Computed values

Crystal & Symmetry & Method & DOS within ~0.2 eV of E$_{F}$ [states/eV per atom] \\
\hline
Zr4CN & I-4m2 & WC & 0.567 \\